Computed values

CaMgAg6 (space group Pmm2) | r2SCAN | C11 129 GPa | C12 57.3 GPa | C13 54.3 GPa | C22 87.2 GPa | C23 53.1 GPa | C33 96.8 GPa
YRh₂Ga₂ (space group I4/mmm) | r2SCAN | C11 180 GPa | C12 109 GPa | C13 101 GPa | C33 185 GPa | C44 41.7 GPa | C66 78.3 GPa
Ti₅C₄O (space group Immm) | r2SCAN | C11 515 GPa | C12 118 GPa | C13 133 GPa | C22 531 GPa | C23 127 GPa | C33 495 GPa
C₉H₁₀N₄O₃ (space group P1̄) | r²SCAN+rVV10 | C45 0.3 GPa | C46 -3.2 GPa | C56 0.1 GPa
MoAl2 (space group Cmcm) | r2SCAN | C11 271 GPa | C12 85.3 GPa | C13 160 GPa | C22 277 GPa | C23 66.1 GPa | C33 255 GPa
Sr₄OI₆ (space group P6₃mc) | r²SCAN+rVV10 | C11 48.3 GPa | C12 21.5 GPa | C13 18.6 GPa | C33 46.8 GPa | C44 12.4 GPa
Zr₆Os₇Ga₁₆ (space group Fm3̄m) | r2SCAN | C11 209 GPa | C12 145 GPa | C44 97.6 GPa
Ba₂CaB₆O₁₂ (space group R3̄) | r2SCAN | C15 0.5 GPa